First-principles data

## Cr6SnSi in P-3
DFT-LDA results
remark: doubtful: it includes the strain energy of another functional's geometry
E − E(Pm-3 ordering): -11.31 meV per atom

## TiZr6Bi in P-3
mBEEF results
remark: doubtful: it includes the strain energy of another functional's geometry
E − E(Pm-3 ordering): -3.602 meV per atom

## V6CrGe in P-3
vdW-DF3-opt1 results
remark: doubtful: it includes the strain energy of another functional's geometry
E − E(Pm-3 ordering): -3.711 meV per atom

## V6NiP in P3
HISS results
remark: doubtful: it includes the strain energy of another functional's geometry
E − E(Pm-3 ordering): 10.00 meV per atom